First-principles data

Co2PtNiSi4 [Pm], -1.2% uniaxial strain along [010] by GFN1-xTB (tight binding) (remark: doubtful: it relaxed to a cell whose proportions differ from the given one's by over 8%) -> cell volume per atom 13.6 Å³/atom
HfNb5N6 [C2/m] by MACE-MPA-0 (machine-learned potential) -> bulk elastic modulus 288 GPa